{"formula": "monoclinic MgGa2I8", "sg": "C2/m", "xc": "r²SCAN+rVV10", "magnetization M [μB/atom]": 0.00}
{"formula": "NaBaTeF", "sg": "P4/nmm", "xc": "r2SCAN meta-GGA", "shear modulus G [GPa]": 18, "tensile modulus [GPa]": 47}
{"formula": "zinc-blende GaAs", "sg": "F-43m", "case": "gap: G0W0, wavelength: 589, thickness: 500", "xc": "r2SCAN meta-GGA", "calculated Kane energy at the minimum direct band gap [eV]": 18.40}
{"formula": "tetragonal Mn2Co2Ni2SnGe", "sg": "P-4m2", "case": "(113) facet", "xc": "r2SCAN meta-GGA", "E_surf [J/m²]": 1.74}